Calculated properties

| compound | theory | formation energy with respect to the atom in crystalline silicon [eV] |
|---|---|---|
| Si¹⁺–O–Si⁴⁺ pathway for silicon migration (across 17, Si–O–Si angle of 139°) in model A of the interface between (111) silicon and SiO2 | HSE06 (VASP, on relaxed structures, arrangements: 3) | 3.47 |